Simulation summary

When an unsupported (111) film with a thickness of 0.74 nm, made of nickel monoaluminide in Pm-3m, no. 221 (9 atomic layers, Al-terminated on both sides, ordered H adlayer of 7.1 atoms/nm² on the top surface, T = 300 K, transport along [10-1]) is calculated with DFT (r2SCAN) (remark: not checked against measurements), the ballistic conductance per unit width at E − EF = -0.2 eV is 7.54 G₀/nm, the ballistic conductance per unit width at E − EF = -0.1 eV is 6.67 G₀/nm, the ballistic conductance per unit width at E − EF = +0.1 eV is 7.16 G₀/nm and the ballistic conductance per unit width at E − EF = +0.2 eV is 7.19 G₀/nm.

We ran DFT (r2SCAN) on an unsupported (100) film with a thickness of 1.07 nm, made of copper in Fm-3m, no. 225 (6 atomic planes, ordered array of 7.8 O adatoms per nm² on the upper surface, at 300 K, current flow in the [001] direction) (remark: not checked against measurements) and found that its ballistic Landauer conductance per width is 11.2 G₀/nm, its ballistic conductance per unit area is 0.809 ×10¹⁵ S/m², its conductance per unit cross section relative to bulk in the ballistic limit is 0.731, its CRTA conductivity divided by the bulk value at identical τ is 0.604 and its ballistic conductance relative to the clean film along the same crystal direction is 0.796.

We ran RPBE on rescaled r2SCAN geometries on an unsupported (111) film with a thickness of 1.11 nm, made of iridium in Fm-3m, no. 225 (5 atomic planes, ordered array of 7.8 H adatoms per nm² on the upper surface, at 300 K, current flow in the [10-1] direction) (remark: not checked against measurements) and found that its ballistic Landauer conductance per width is 21.0 G₀/nm, its ballistic conductance per unit area is 1.45 ×10¹⁵ S/m², its conductance per unit cross section relative to bulk in the ballistic limit is 0.729, its CRTA conductivity divided by the bulk value at identical τ is 0.523 and its ballistic conductance relative to the clean film along the same crystal direction is 0.810.

We ran RPBE on rescaled r2SCAN geometries on a free-standing 1.07 nm thick (0001) film of Ru in P63/mmc (5 atomic layers, 300 K, current along [11-20]) (remark: not checked against measurements) and found that its ballistic conductance per unit width at E − EF = -0.2 eV is 21.8 G₀/nm, its ballistic conductance per unit width at E − EF = -0.1 eV is 23.3 G₀/nm, its ballistic conductance per unit width at E − EF = +0.1 eV is 25.2 G₀/nm and its ballistic conductance per unit width at E − EF = +0.2 eV is 25.0 G₀/nm.

When a free-standing 2.98 nm thick (100) film of Ta in Im-3m (18 atomic layers, 300 K, current along [001]) is calculated with DFT (r2SCAN) (remark: not checked against measurements), the ballistic conductance per unit width at E − EF = -0.2 eV is 61.7 G₀/nm, the ballistic conductance per unit width at E − EF = -0.1 eV is 56.8 G₀/nm, the ballistic conductance per unit width at E − EF = +0.1 eV is 47.6 G₀/nm and the ballistic conductance per unit width at E − EF = +0.2 eV is 43.8 G₀/nm.

We ran PBEsol on rescaled r2SCAN geometries on an unsupported (0001) film with a thickness of 2.38 nm, made of osmium in P6_3/mmc, no. 194 (11 ML, T = 300 K, I ∥ [1-100]) (remark: not checked against measurements) and found that its ballistic Landauer conductance per width is 38.4 G₀/nm, its ballistic conductance per unit area is 1.26 ×10¹⁵ S/m², its conductance per unit cross section relative to bulk in the ballistic limit is 1.11 and its CRTA conductivity divided by the bulk value at identical τ is 0.988.

We ran RPBE on rescaled r2SCAN geometries on a free-standing 1.85 nm thick (0001) film of WC in P-6m2 (13 atomic layers, both faces W-terminated, 300 K, current along [1-100]) (remark: not checked against measurements) and found that its ballistic conductance per unit width at E − EF = -0.2 eV is 9.92 G₀/nm, its ballistic conductance per unit width at E − EF = -0.1 eV is 9.07 G₀/nm, its ballistic conductance per unit width at E − EF = +0.1 eV is 7.45 G₀/nm and its ballistic conductance per unit width at E − EF = +0.2 eV is 6.84 G₀/nm.

When an unsupported (100) film with a thickness of 2.93 nm, made of PtAl in P2_13, no. 198 (24 atomic layers, both surfaces Al/Pt-terminated and cut 0.92 Å above the next Al/Pt plane, T = 300 K, transport along the higher-conductivity in-plane <100> direction) is calculated with RPBE on rescaled r2SCAN geometries (remark: not checked against measurements), the ballistic Landauer conductance per width is 7.08 G₀/nm, the ballistic conductance per unit area is 0.185 ×10¹⁵ S/m², the conductance per unit cross section relative to bulk in the ballistic limit is 0.798 and the CRTA conductivity divided by the bulk value at identical τ is 0.768.

We ran PBEsol + non-self-consistent spin-orbit coupling on rescaled r2SCAN geometries on an unsupported (110) film with a thickness of 1.35 nm, made of rhodium metal in Fm-3m, no. 225 (10 ML, T = 300 K, I ∥ [001]) (remark: not checked against measurements; functionals differ widely on its moments) and found that its ballistic Landauer conductance per width is 22.6 G₀/nm, its ballistic conductance per unit area is 1.31 ×10¹⁵ S/m², its conductance per unit cross section relative to bulk in the ballistic limit is 0.558 and its CRTA conductivity divided by the bulk value at identical τ is 0.316.

We ran DFT (r2SCAN) on a free-standing 3.01 nm thick (111) film of RuAl in Pm-3m (35 atomic layers, both faces Al-terminated, 300 K, current along [1-21]) (remark: not checked against measurements) and found that its ballistic Landauer conductance per width is 34.2 G₀/nm, its ballistic conductance per unit area is 0.880 ×10¹⁵ S/m², its conductance per unit cross section relative to bulk in the ballistic limit is 0.643 and its CRTA conductivity divided by the bulk value at identical τ is 0.415.

When a free-standing 0.75 nm thick (110) film of CoSi2 in Fm-3m (4 atomic layers, with 5 F atoms/nm² adsorbed in an ordered layer on the top face, 300 K, current along [001]) is calculated with DFT (r2SCAN) (remark: not checked against measurements), the ballistic conductance per unit width at E − EF = -0.2 eV is 3.34 G₀/nm, the ballistic conductance per unit width at E − EF = -0.1 eV is 3.40 G₀/nm, the ballistic conductance per unit width at E − EF = +0.1 eV is 3.16 G₀/nm and the ballistic conductance per unit width at E − EF = +0.2 eV is 2.98 G₀/nm.

When an unsupported (111) film with a thickness of 1.24 nm, made of titanium disilicide in Fddd, no. 70 (a < b < c, 20 atomic layers thick, both surfaces Si-terminated, cut 0.28 Å above the next Si plane, T = 300 K, transport along [10-1]) is calculated with DFT (r2SCAN) (remark: not checked against measurements; partly reconstructed from the ideal cut), the ballistic conductance per unit width at E − EF = -0.2 eV is 6.97 G₀/nm, the ballistic conductance per unit width at E − EF = -0.1 eV is 6.52 G₀/nm, the ballistic conductance per unit width at E − EF = +0.1 eV is 6.04 G₀/nm and the ballistic conductance per unit width at E − EF = +0.2 eV is 5.44 G₀/nm.

We ran PBEsol on rescaled r2SCAN geometries on an unsupported (110) film with a thickness of 0.23 nm, made of niobium in Im-3m, no. 229 (1 atom thick, at 300 K, current in the [1-1-1] direction) (remark: not checked against measurements) and found that its ballistic Landauer conductance per width is 7.43 G₀/nm, its ballistic conductance per unit area is 2.48 ×10¹⁵ S/m², its conductance per unit cross section relative to bulk in the ballistic limit is 1.29 and its CRTA conductivity divided by the bulk value at identical τ is 1.34.

We ran PBEsol on rescaled r2SCAN geometries on an unsupported (100) film with a thickness of 0.77 nm, made of nickel monosilicide in Pnma, no. 62 (12 atomic layers thick, terminated on each side by Si 0.87 Å above the next Ni plane before relaxation, current in the [001] direction at 300 K) (remark: not checked against measurements) and found that its ballistic Landauer conductance per width is 4.13 G₀/nm, its ballistic conductance per unit area is 0.418 ×10¹⁵ S/m², its conductance per unit cross section relative to bulk in the ballistic limit is 0.818 and its CRTA conductivity divided by the bulk value at identical τ is 0.311.

We ran PBEsol + non-self-consistent spin-orbit coupling on rescaled r2SCAN geometries on an unsupported (111) film with a thickness of 0.24 nm, made of silver in Fm-3m, no. 225 (1 atom thick, at 300 K, current in the [10-1] direction) (remark: not checked against measurements) and found that its ballistic conductance per unit width at E − EF = -0.2 eV is 3.01 G₀/nm, its ballistic conductance per unit width at E − EF = -0.1 eV is 3.05 G₀/nm, its ballistic conductance per unit width at E − EF = +0.1 eV is 3.12 G₀/nm and its ballistic conductance per unit width at E − EF = +0.2 eV is 3.16 G₀/nm.

We ran DFT (r2SCAN) on a free-standing 0.42 nm thick (110) film of IrAl in Pm-3m (2 atomic layers, 300 K, current along [1-10]) (remark: not checked against measurements) and found that its ballistic Landauer conductance per width is 7.44 G₀/nm, its ballistic conductance per unit area is 1.36 ×10¹⁵ S/m², its conductance per unit cross section relative to bulk in the ballistic limit is 4.45 and its CRTA conductivity divided by the bulk value at identical τ is 3.53.

We ran PBEsol on rescaled r2SCAN geometries on a free-standing 0.63 nm thick (001) film of IrSi in Pnma (8 atomic layers, both faces Si-terminated and cut 0.89 Å above the next Ir layer, 300 K, current along [010]) (remark: not checked against measurements) and found that its ballistic Landauer conductance per width is 3.68 G₀/nm, its ballistic conductance per unit area is 0.456 ×10¹⁵ S/m², its conductance per unit cross section relative to bulk in the ballistic limit is 0.658 and its CRTA conductivity divided by the bulk value at identical τ is 0.522.

When a free-standing 0.71 nm thick (111) film of Al3Sc in Pm-3m (3 atomic layers, with 3.5 Cl atoms/nm² adsorbed in an ordered layer on the top face, 300 K, current along [1-21]) is calculated with PBEsol on rescaled r2SCAN geometries (remark: not checked against measurements), the ballistic Landauer conductance per width is 2.91 G₀/nm, the ballistic conductance per unit area is 0.320 ×10¹⁵ S/m², the conductance per unit cross section relative to bulk in the ballistic limit is 0.564, the CRTA conductivity divided by the bulk value at identical τ is 0.205 and the ballistic conductance relative to the clean film along the same crystal direction is 0.962.

We ran DFT (r2SCAN) on an unsupported (001) film with a thickness of 1.18 nm, made of niobium arsenide in I4_1md, no. 109 (non-symmetric slab, 8 layers of atoms, niobium-terminated upper face decorated with ordered fluorine adatoms (8.3 nm⁻²), at 300 K, current parallel to the more resistive <100> axis in the film plane) (remark: not checked against measurements) and found that its ballistic conductance per unit width at E − EF = -0.2 eV is 4.25 G₀/nm, its ballistic conductance per unit width at E − EF = -0.1 eV is 3.67 G₀/nm, its ballistic conductance per unit width at E − EF = +0.1 eV is 2.66 G₀/nm and its ballistic conductance per unit width at E − EF = +0.2 eV is 1.49 G₀/nm.

When an unsupported (111) film with a thickness of 2.99 nm, made of aluminum in Fm-3m, no. 225 (13 ML, T = 300 K, I ∥ [1-21]) is calculated with PBEsol on rescaled r2SCAN geometries (remark: not checked against measurements), the ballistic conductance per unit width at E − EF = -0.2 eV is 48.9 G₀/nm, the ballistic conductance per unit width at E − EF = -0.1 eV is 46.4 G₀/nm, the ballistic conductance per unit width at E − EF = +0.1 eV is 47.9 G₀/nm and the ballistic conductance per unit width at E − EF = +0.2 eV is 50.1 G₀/nm.

We ran PBEsol + non-self-consistent spin-orbit coupling on rescaled r2SCAN geometries on an unsupported (100) film with a thickness of 1.31 nm, made of cobalt monosilicide in P2_13, no. 198 (24 atomic planes, Co/Si-terminated top and bottom, each cut 0.87 Å above the next Co/Si plane, 300 K, J ∥ lower-σ in-plane <100> axis) (remark: not checked against measurements; functionals differ widely on its moments) and found that its ballistic Landauer conductance per width is 4.03 G₀/nm, its ballistic conductance per unit area is 0.237 ×10¹⁵ S/m², its conductance per unit cross section relative to bulk in the ballistic limit is 3.19 and its CRTA conductivity divided by the bulk value at identical τ is 2.79.

When a free-standing 1.87 nm thick (111) film of CoAl in Pm-3m (23 atomic layers, both faces Al-terminated, 300 K, current along [10-1]) is calculated with DFT-PBEsol (remark: not checked against measurements), the ballistic conductance per unit width at E − EF = -0.2 eV is 11.9 G₀/nm, the ballistic conductance per unit width at E − EF = -0.1 eV is 11.5 G₀/nm, the ballistic conductance per unit width at E − EF = +0.1 eV is 11.3 G₀/nm and the ballistic conductance per unit width at E − EF = +0.2 eV is 10.8 G₀/nm.

We ran RPBE on rescaled r2SCAN geometries on an unsupported (100) film with a thickness of 0.64 nm, made of titanium nitride in Fm-3m, no. 225 (3 atomic planes, ordered array of 5.6 H adatoms per nm² on the upper surface, at 300 K, current flow in the [011] direction) (remark: not checked against measurements) and found that its ballistic Landauer conductance per width is 7.53 G₀/nm, its ballistic conductance per unit area is 0.909 ×10¹⁵ S/m², its conductance per unit cross section relative to bulk in the ballistic limit is 0.739, its CRTA conductivity divided by the bulk value at identical τ is 0.673 and its ballistic conductance relative to the clean film along the same crystal direction is 0.781.

We ran PBEsol + non-self-consistent spin-orbit coupling on rescaled r2SCAN geometries on an unsupported (001) film with a thickness of 2.28 nm, made of tantalum phosphide in I4_1md, no. 109 (thickness: 16 atomic layers, termination: asymmetric (Ta on top), temperature: 300 K, transport axis: in-plane <100> with the higher conductance) (remark: not checked against measurements; functionals differ widely on its moments) and found that its ballistic conductance per unit width at E − EF = -0.2 eV is 12.3 G₀/nm, its ballistic conductance per unit width at E − EF = -0.1 eV is 11.9 G₀/nm, its ballistic conductance per unit width at E − EF = +0.1 eV is 9.17 G₀/nm and its ballistic conductance per unit width at E − EF = +0.2 eV is 7.05 G₀/nm.